Computed values

DFT (PBEsol) gives the band of the Mo-O stretch of O bonded to Mo (the higher in wavenumber of 2 such; one mode per cell) at the reacting site after the step O-SiMe3* + MoO2Cl2 → O-MoO2Cl* + SiMe3Cl (earlier: SiMe3(NMe2) binds at O-H and loses NMe2 as HNMe2) on OH-terminated α-cristobalite SiO₂(101) with 4.9 single Si-OH groups per nm² (cell area 1.6 nm²) (remark: such values missed their lab check in r2SCAN+rVV10; the product may have lower forms) an ω_harm of 998 cm^-1.